## bixbyite In2O3 (Ia-3), Co on In's site, S6-symmetric In site, neutral, 1e20 defects/cm³
HSE06 (partly with r2SCAN force constants) + T-matrix and Boltzmann transport results
remark: the same calculation in r2SCAN missed its lab check
lattice thermal conductivity κ_L at 300 K in the mass-only approximation for defect scattering: 12.5 W/mK
lattice thermal conductivity κ_L at 300 K including only the force-constant perturbation of the defect: 12.3 W/mK